Calculated properties

Task: estimate the DFT-PBEsol result for HgPb2SnSeTe3 [Pm].
Answer: energy relative to the composition-weighted average of Pb3HgSeTe3 and Sn3HgSeTe3 in their Amm2 forms -0.040 meV per atom